First-principles data

When a Fe_Cu center in stannite CCdTS in I-42m, no. 121 (1 out of 8) is calculated with MACE-MPA-0 (machine-learned potential), the substitution energy is 0.52 eV. When a Ge_Ga center (site 4 of 7) in Ga7P3As4 in Imm2, no. 44 (1 out of 14) is calculated with r2SCAN, the substitution energy is 1.85 eV. We ran PBEsol on a Li_i^0 center in Li2BaMnV2O8 in P-3, no. 147 (42-atom simulation cell, with respect to the elemental phases) and found that its energy of formation is 0.22 eV. We ran r2SCAN+SOC on Y2RhSi3 in P6_3/mmc, no. 194 and found that its heat of formation is -1.01 eV atom⁻¹. We ran LDA on a Nb_Ta center (next to 3 S and 3 Se) in ordered HfTaS0.5Se3.5 in P3m1, no. 156 (1 out of 6) (remark: doubtful: it includes the strain energy of another functional's geometry) and found that its substitution energy is -0.05 eV. When a Pt_Mg center in CaTi2O4-type magnesium aluminum oxide (1 out of 6) is calculated with mBEEF, the calculated widest gap in the density of states around E_F is 2.252 eV and the calculated energy gap between occupied and unoccupied states is 2.252 eV. When a Fe_Co center in CoPt3 in P-6m2, no. 187 (1 out of 9) is calculated with PBEsol, the a-axis length is 2.713 Å, the c-axis length is 8.907 Å, the average distance from the impurity site to the 12 nearest atoms is 2.661 Å and the relative change in mean atomic volume is 0.149 %. When the Y8RuCu2(100) surface in C2/m, no. 12 (8.1 Å slab) is calculated with WC (remark: doubtful: it includes the strain energy of another functional's geometry), the specific surface energy is 1.38 J/m².